{"formula": "rock-salt MgO", "case": "N substitutional on O, charge +4, Cs symmetry, local vibrational mode: the highest of 4", "xc": "r2SCAN", "remark": "its lab check passed, but had no case like this", "harmonic frequency ω [cm^-1]": 980, "harmonic vibrational frequency with the defect's ¹⁴N replaced by ¹⁵N [cm^-1]": 961}